{"compound": "VRu2YO7", "space_group": "C2/c", "method": "PBE+U", "formation energy [eV per atom]": -2.22}
{"compound": "Zn2CdMgO4", "space_group": "Cm", "method": "MACE-MPA-0 (machine-learned potential)", "formation energy [eV per atom]": -1.74}
{"compound": "Al2GaInO6", "space_group": "Cm", "method": "DFT (PBEsol)", "remark": "doubtful: it includes the strain energy of another functional's geometry", "formation energy [eV per atom]": -2.33}
{"compound": "Pt4GeSi3", "space_group": "Pm", "method": "LAK", "remark": "doubtful: it includes the strain energy of another functional's geometry", "formation energy [eV per atom]": -0.55}
{"compound": "HfWN2", "space_group": "Ama2", "method": "rSCAN", "remark": "doubtful: it includes the strain energy of another functional's geometry", "formation energy [eV per atom]": -1.19}
{"compound": "TiZrNb2O8", "space_group": "P-42m", "method": "DFT (r2SCAN)", "remark": "doubtful: it includes the strain energy of another functional's geometry", "formation energy [eV per atom]": -3.03}
{"compound": "NbSSe", "space_group": "P3m1", "method": "DFT (LDA)", "remark": "doubtful: it includes the strain energy of another functional's geometry", "formation energy [eV per atom]": -1.07}
{"compound": "SnNb3Zr3Sb", "space_group": "R3", "method": "DFT (PBEsol)", "formation energy [eV per atom]": -0.31}
{"compound": "ZrSiGe2", "space_group": "Pmm2", "method": "MACE-MPA-0 (machine-learned potential)", "formation energy [eV per atom]": 0.18}
{"compound": "Mn4BaO8", "space_group": "R-3m", "method": "DFT (PBEsol)", "formation energy [eV per atom]": -2.02}
{"compound": "Lu2ZnO4", "space_group": "I4/mmm", "method": "AM05", "remark": "doubtful: it includes the strain energy of another functional's geometry", "formation energy [eV per atom]": -2.63}
{"compound": "Be3CdSSe3", "space_group": "R3m", "method": "PET-OMAD-S+D3(BJ) (machine-learned potential)", "formation energy [eV per atom]": -0.70}
{"compound": "NiCo4Si10", "space_group": "I4/m", "method": "DFT (PBE)", "remark": "doubtful: it includes the strain energy of another functional's geometry", "formation energy [eV per atom]": -0.38}
{"compound": "Ge7Si5", "space_group": "P3m1", "method": "DFT (r2SCAN)", "remark": "doubtful: it includes the strain energy of another functional's geometry", "formation energy [eV per atom]": 0.02}
{"compound": "Ti3Se4", "space_group": "C2/m", "method": "DFT (r2SCAN)", "formation energy [eV per atom]": -1.36}
{"compound": "FeCa2O3F", "space_group": "P4/nmm", "method": "PBE+U", "formation energy [eV per atom]": -2.92}